The (11-20) surface of Ge2SiC [R3m] (5.3 Å film) was studied in DFT-PBE (remark: doubtful), where its density of electronic states g(E) within roughly 0.2 eV on either side of the Fermi level equals 0.141 states/eV per atom.
Within DFT-PBE, the (112̄0) surface of AlWCN [P3m1, trigonal] (film 7.8 angstroms in thickness) is found to have a density of electronic states g(E) within roughly 0.2 eV on either side of the Fermi level of 0.333 states/eV per atom.